When YSc4N5 (C2/m) (+1% biaxial strain in the (001) plane) is calculated with DFT (r2SCAN), the E(ε) − E(0) is 2.905 meV atom⁻¹ and the average in-plane stress (σxx + σyy)/2 (tensile > 0) is 4.189 GPa.